Calculated properties

| Formula | Symmetry | Case | Theory | Volume [Å³/atom] |
|---|---|---|---|---|
| tetragonal V4MoAl | P4/mmm, tetragonal | at 2 GPa | MACE-MPA-0 (machine-learned potential) | 13.8 |